Simulation summary

the Ir/N/Ir sandwich with fcc (111) leads and an N coverage of 6.9 atoms/nm² (stack given from the bottom upwards, close-packed rows parallel, two leads in alignment) was studied in DFT (PBEsol) (remark: the same calculation in r2SCAN missed its lab check; an idealized interface), where its work of separation along the weakest cleavage plane equals 2.89 J/m^2.

Within DFT (PBEsol), the diamond-cubic Si Σ3 (11-1)/(-1-15)[1-10] ATGB (remark: not checked against measurements; a lower structure may exist) is found to have a W_sep of 2.35 J/m^2.